DFT results

1. H-terminated Si(001)-(2×1), reaction SnH4(g) + H* → SnH3* + H2(g) (exchange with a surface group; the molecule's Sn atom gives one of its own H atoms to the leaving group, and takes the surface's) at a surface Si atom, 2.36 nm² cell: rev-vdW-DF2//r2SCAN+rVV10 (remark: not checked against measurements) activation barrier (from the adsorbed state) 1.88 eV, transition-state energy (relative to the separated reactants) 1.66 eV, reverse barrier (from the adsorbed products) 2.20 eV, overall barrier (largest rise from any state to a later one, desorption included) 1.88 eV
2. α-cristobalite SiO2(101) with 4.9 single silanols per nm², etch step (*O)2SiF2 + HCOOH(g) → (*O)SiF2(OCHO) + *OH (HCOOH breaking the Si-O back bond; once the site has reacted with 1 HF), 1.63 nm² cell: HSE06-D3(BJ)//r2SCAN+rVV10 with a ωB97M-V cluster correction (remark: r2SCAN+rVV10 missed its lab check on barriers; a higher saddle may lie on the way) activation barrier (from the adsorbed state) 0.81 eV, transition-state energy (relative to the separated reactants) 0.17 eV, reverse barrier 0.07 eV, overall barrier (largest rise from any state to a later one) 0.92 eV
3. β-phase Si3N4(0001) with mixed surface termination, 6.0 NH2 plus 6.0 NH per nm², etch step ClF3(g) → ClF2 (near the surface, with no covalent bond to it) + F (held as an anion, near the surface but with no covalent bond to it), with none of the surface's bonds parted (the first reaction of ClF3 near the Si-N back bond (to *NH) of (*N)2(*NH)SiF), 1.50 nm² cell: r2SCAN+rVV10 (remark: this method missed its lab check on barriers; a spin crossing wasn't calculated; another bond may react more easily; no saddle was found; the barrier from the intact adsorbed state is unknown) activation barrier (from the start of the path) 0.00 eV
4. a-Al2O3 (7.2 OH/nm²), reaction C5HF6O2* + H* → Hhfac at a full inhibitor layer of hexafluoroacetylacetone (enol) (bound by Hhfac + OH* → C5HO2F6* + H2O; 2.7 per nm²), 1.11 nm² cell: rev-vdW-DF2//r2SCAN+rVV10 (remark: r2SCAN+rVV10 missed its lab check on layers' densities and losses; one patch of a glass that a learned potential made; the slab has a lower form) activation barrier 1.04 eV, reaction energy (to the adsorbed products) 0.94 eV, reaction energy (to the separated products) 1.56 eV, desorption energy of the gaseous product 0.62 eV
5. Si0.5Ge0.5(100)-(2×1), with one H on each dimer atom, etch step (*Ge)2(*SiH)GeH + HF(g) + H2O(g) → (*Ge)2(*SiH)GeF + H2(g) + H2O(g) (HF replacing H, with H2O as the proton's relay), 1.22 nm² cell: r2SCAN+rVV10 (remark: this method missed its lab check on barriers; one random arrangement of the alloy) activation barrier (from the adsorbed state) 1.47 eV, transition-state energy (relative to the separated reactants) 0.66 eV, reverse barrier (from the adsorbed products) 1.54 eV, overall barrier (largest rise from any state to a later one, desorption included) 1.47 eV
6. a-HfO2 (6.7 OH/nm²), reaction C5H13O3Si* + H2O → C5H14O3Si + OH* at a full inhibitor layer of trimethoxy(propyl)silane (bound by Si(nPr)(OMe)3 + H* → SiC5H13O2* + CH4O; 2.5 per nm²), 1.19 nm² cell: optB88-vdW//r2SCAN+rVV10 (remark: r2SCAN+rVV10 missed its lab check on layers' densities and losses; one patch of a glass that a learned potential made) activation barrier (from the adsorbed state) 0.83 eV, transition-state energy (relative to the separated reactants) 0.20 eV, reaction energy (from the separated reactants to the adsorbed products) -0.08 eV, reaction energy (from the separated reactants to the separated products) 1.06 eV, desorption energy of the gaseous product 1.14 eV